Simulation summary

formula & symmetry & method & hole effective mass m$_h$* harmonically averaged over directions [m_0] \\
\hline
Sr$_5$MgS$_6$ & C2/m & r2SCAN & 0.563 \\